DFT results

Task: estimate the PBEsol result for monoclinic ordered W0.5Mo0.5Si2 (space group C2/m) (-4.5% biaxial strain in the (001) plane).
Answer: maximum distance from Mo to its first-shell neighbors 2.586 Å and strain along the (001) plane normal 2.582 %

Q: What does SevenNet-l3i5 (machine-learned potential) give for hexagonal ordered Sn0.5Si0.5C (space group P63mc) (+0.75% uniaxial strain along [11-20])?
A: The ΔE vs. the undeformed cell is 0.527 meV per atom and the longitudinal stress in uniaxial tension (+) or compression (−) is 1.695 GPa.

Q: What does MACE-MPA-0 (machine-learned potential) give for RhCu2 (space group I4/mmm)?
A: The formation energy is 0.06 eV/atom.

Task: estimate the revPBE result for rutile MoO2.
Answer: electronic DOS in a window of about ±0.4 eV centered on the Fermi energy 0.372 states/eV per atom

Task: estimate the PET-OMat-S (machine-learned potential) result for tetragonal Bi2O2Se (space group I4/mmm).
Answer: wavenumber of the lowest-lying optical phonon at the Brillouin zone centre (negative if imaginary) 28.21 cm^-1

Task: estimate the MACE-MPA-0 (machine-learned potential) result for Mn6ZnSnC2 (space group P4/mmm).
Answer: Voigt–Reuss–Hill shear modulus 75.71 GPa, modulus of elasticity (Hill average) 189.4 GPa, stiffness matrix element C11 234.9 GPa, stiffness matrix element C12 74.31 GPa, stiffness matrix element C13 71.44 GPa and stiffness matrix element C33 236.3 GPa

Q: What does PBE give for orthorhombic TiWO5 (space group Pmm2)?
A: The theoretical direct band gap is 0.525 eV.

Task: estimate the EAM (force field) result for tetragonal Fe3CoPtNi (space group P4mm) (remark: doubtful: it relaxed to a cell whose proportions differ from the given one's by over 8%).
Answer: wavenumber of the lowest-lying optical phonon at the Brillouin zone centre (negative if imaginary) 108.2 cm^-1

Q: What does PBE give for monoclinic Ti3PtSi4 (space group P21/m) (+1.2% uniaxial strain along [100])?
A: The cell length a is 6.794 Å, the lattice constant b is 3.687 Å, the lattice constant c is 9.619 Å, the mass per unit volume is 6.220 g/cm3, the nearest-neighbor distance averaged over all atoms is 2.487 Å and the minimum first-shell distance around Ti is 2.504 Å.

Task: estimate the PBE result for FeAl2F9 (space group P-3m1) (+2% biaxial strain in the (0001) plane).
Answer: cell length a 5.395 Å, lattice constant c 6.370 Å, mass per unit volume 2.904 g/cm3, nearest-neighbor distance averaged over all atoms 1.852 Å, minimum first-shell distance around Fe 1.963 Å and maximum distance from Fe to its first-shell neighbors 1.963 Å

Q: What does PBE give for tetragonal YAl3Te4 (space group I422) (on the lattice of YIn3Te4)?
A: The electronic DOS in a window of about ±0.2 eV centered on the Fermi energy is 0.665 states/eV per atom.

Task: estimate the PBEsol result for bcc Nb (+0.75% biaxial strain in the (001) plane).
Answer: mass per unit volume 8.764 g/cm3, nearest-neighbor distance averaged over all atoms 2.839 Å, minimum first-shell distance around Nb 2.839 Å, maximum distance from Nb to its first-shell neighbors 2.839 Å and strain along the (001) plane normal -0.804 %
Experimentally, unstrained Nb (bc cubic, Im-3m) has a density of 8.57 g/cm³ (293 K).